{"compound": "MoSi2 contact to InAlP2(001)", "method": "r²SCAN", "interface energy [J/m²]": 1.76}
{"compound": "cubic TbMg(100)/orthorhombic Cu2CdSiS4(010) stack", "method": "r2SCAN+rVV10", "shortest distance across [Å]": 2.44, "interface dipole [eV]": -1.81}
{"compound": "rhombohedral Sb(0001)/orthorhombic TlF(100) stack", "method": "r2SCAN+rVV10", "remark": "this method failed a lab check: work of separation", "work of separation [J/m²]": 0.30}
{"compound": "CoSi2 contact to GaAs(001)", "method": "r2SCAN with HSE06 band edges", "remark": "this method failed a lab check: a barrier's change between two contacts on one III–V crystal; this method failed a lab check: a barrier's change between two nitrides or other such compounds on Si or Ge", "electron barrier [eV]": 0.64, "hole barrier [eV]": 0.59}
{"compound": "orthorhombic BaPd(010)/rhombohedral ScBO3(10-14) stack", "method": "r2SCAN+rVV10", "remark": "this method failed a lab check: work of separation", "work of separation [J/m²]": 0.73}
{"compound": "a-SiO2/largely crystalline HfO2 with a layer of (Sr,B)Ox, Sr:B = 75:25", "method": "r²SCAN", "remark": "a learned potential made the glass", "threshold shift [V]": -0.932, "added thickness [Å]": 2.356, "energy per cation from its crystalline oxide [eV]": -0.933}
{"compound": "crystalline Os3Ru on an a-ZrO2 substrate, interfacial oxygen 4.5 nm⁻²", "method": "r2SCAN with HSE06 band edges", "remark": "a learned potential made the glass; doubtful", "hole barrier [eV]": 2.977}
{"compound": "largely disordered CrZr on an a-Al2O3 substrate, interfacial oxygen 7 nm⁻²", "method": "r2SCAN with HSE06 band edges", "remark": "a learned potential made the glass; doubtful", "hole barrier [eV]": 4.814}
{"compound": "Rh2P contact to SiGe(110)", "method": "r2SCAN with HSE06 band edges", "remark": "this method failed its lab check", "electron barrier [eV]": 0.78, "hole barrier [eV]": 0.25}
{"compound": "ZrIr2 on Ge(111)", "method": "r²SCAN", "interface energy [J/m²]": 0.75}
{"compound": "Ga-for-Si substitution at the Ag/Si interface, Ag(111) on Si(111)", "system": "1.95×10¹⁴ cm⁻²", "method": "r²SCAN", "remark": "another sort of site lies lower; an idealized interface; this method failed its lab check", "electron barrier [eV]": 0.59, "hole barrier [eV]": 0.19}
{"compound": "cubic Cs2TeCl6(111)/hexagonal CaAgP(10-10) interface", "method": "r2SCAN+rVV10 with HSE06 band edges", "valence offset (film less substrate) [eV]": -2.57, "conduction offset (film less substrate) [eV]": 0.47}
{"compound": "Au(001)/β-Ga2O3(100) interface with Ge on the Ga site", "system": "2.83×10¹⁴ cm⁻²", "method": "r²SCAN", "remark": "a lone dopant may differ; an idealized interface; this method failed its lab check on Si and Ge", "segregation energy (from the interior of β-Ga2O3) [eV]": -0.65, "shift of the electron barrier (doped less clean) [eV]": 0.14}
{"compound": "hexagonal Ti(0001)/cubic ZrCoBi(110) stack", "method": "r2SCAN+rVV10", "shortest distance across [Å]": 2.50, "interface dipole [eV]": 1.13}
{"compound": "monoclinic Ga2O3(100)/monoclinic Y2GeO5(10-1) interface", "method": "r2SCAN+rVV10 with HSE06 band edges", "valence offset (film less substrate) [eV]": -0.04, "conduction offset (film less substrate) [eV]": -1.73}
{"compound": "YPd3 contact to Si(111)", "method": "r²SCAN", "interface energy [J/m²]": 0.39}